Simulation summary

With SevenNet-0 (machine-learned potential), we obtain for Mn3Al3SiGe2 [Fmm2] a bulk modulus of 147 GPa.